Computed values

At the r²SCAN level, cubic Ba₂LaO₆Sb (Fm-3m) (remark: without LO-TO splitting) shows a highest zone-center phonon of 750 cm⁻¹. According to PET-OMAD-S (machine-learned potential), orthorhombic AuPtRhY (Pmmm) (remark: without LO-TO splitting) has a highest zone-center phonon of 198 cm⁻¹. At the PET-MAD-S 1.6 (machine-learned potential) level, tetragonal AgAl₃P₂Te₂ (P-4m2) (remark: without LO-TO splitting) shows a highest zone-center phonon of 421 cm⁻¹. At the HSE level, Be2SSe (P-4m2) (at 3 GPa) (remark: without LO-TO splitting) shows a highest zone-center phonon of 663 cm⁻¹. At the HSE level, tetragonal F₂Mn₂OSe₂Sr₂ (I4/mmm) (remark: without LO-TO splitting) shows a highest zone-center phonon of 441 cm⁻¹. At the r²SCAN level, monoclinic CdMg₂Te₄Zn (Cm) (-1.5% uniaxial strain parallel to [010]) (remark: without LO-TO splitting) shows a highest zone-center phonon of 270 cm⁻¹. At the SevenNet-l3i5 (machine-learned potential) level, tetragonal La₂OPt₂Y₂ (I4/mmm) (remark: without LO-TO splitting) shows a highest zone-center phonon of 324 cm⁻¹. According to r2SCAN+D4, tetragonal Bi₂Na₂O₂SSe (P4mm) (-1.5% uniaxial strain parallel to [001]) (remark: without LO-TO splitting) has a highest zone-center phonon of 452 cm⁻¹. According to HSE, rhombohedral Ta₄Ti (R-3m) (biaxial ε_∥ = -2.4%, (0001) plane) (remark: without LO-TO splitting) has a highest zone-center phonon of 186 cm⁻¹. At the SevenNet-0 (machine-learned potential) level, L12 TiIr3 (Pm-3m) (remark: without LO-TO splitting) shows a highest zone-center phonon of 168 cm⁻¹. According to r²SCAN, cubic Ge₂Pt (Fm-3m) (remark: without LO-TO splitting) has a highest zone-center phonon of 168 cm⁻¹. At the HSE12 level, orthorhombic Cu₂O₃Pb (Cmmm) (remark: without LO-TO splitting) shows a highest zone-center phonon of 593 cm⁻¹. At the PET-OMat-S (machine-learned potential) level, trigonal HfO₆Sc₂Sr (P-3m1) (remark: without LO-TO splitting) shows a highest zone-center phonon of 803 cm⁻¹. According to GGA-PBEsol, orthorhombic CN₄Si₂ (Aea2) (+2.4% uniaxial strain parallel to [100]) (remark: without LO-TO splitting) has a highest zone-center phonon of 2306 cm⁻¹. At the SevenNet-0 (machine-learned potential) level, rhombohedral F₆NaRh (R-3) (remark: without LO-TO splitting) shows a highest zone-center phonon of 580 cm⁻¹. At the rVV10 level, hexagonal HgSe₂Sn (P6₃mc) (remark: without LO-TO splitting) shows a highest zone-center phonon of 178 cm⁻¹. According to SevenNet-0 (machine-learned potential), tetragonal AuNiSn (I4/mmm) (-0.75% uniaxial strain parallel to [100]) (remark: without LO-TO splitting) has a highest zone-center phonon of 181 cm⁻¹. According to SevenNet-l3i5+D3(BJ) (machine-learned potential), cubic Ne (Pm-3n) (remark: without LO-TO splitting) has a highest zone-center phonon of 132 cm⁻¹. According to GGA-PBEsol, cubic AsLaO₆Ra₂ (Fm-3m) (remark: without LO-TO splitting) has a highest zone-center phonon of 692 cm⁻¹. At the HSE level, monoclinic Ag₂Bi₂Cs₃Rb (Pm) (remark: without LO-TO splitting) shows a highest zone-center phonon of 159 cm⁻¹. According to GGA-PBEsol, tetragonal Ag₂CdGeTe₄ (I-42m) (remark: without LO-TO splitting) has a highest zone-center phonon of 217 cm⁻¹. At the r²SCAN level, cubic AuMgPtSc (F-43m) (remark: without LO-TO splitting) shows a highest zone-center phonon of 270 cm⁻¹. According to GGA-PBEsol, pyrochlore Cd₂O₇Ta₂ (remark: without LO-TO splitting) has a highest zone-center phonon of 908 cm⁻¹. According to HSE, tetragonal Hf₂Mo (I4/mmm) (lattice parameters set to Ti₂Mo values) (remark: without LO-TO splitting) has a highest zone-center phonon of 203 cm⁻¹.